- a-InGaZnO4 (low density, 4.75 g/cc), O atom (bonded to 2 Ga and 1 Zn; 2.75 Å from the defect) at an O vacancy holding two H (charge +2; as one H on metal and a hydroxyl; the missing O was bonded to 1 Ga and 2 Zn; nearest metals Ga at 1.8 Å, Zn at 2.5 Å, Zn at 2.8 Å, In at 3.1 Å and Ga at 3.7 Å): r2SCAN (remark: not checked against measurements; a learned potential made the glass; without the cell's charged background, about 0.2 eV higher per unit of positive charge; with the core hole its sign may differ) initial-state ΔBE(O 1s) vs. the O mean in the defect-free film 1.46 eV, initial-state O 1s core-level binding energy shift relative to the same atom in the defect-free structure 0.22 eV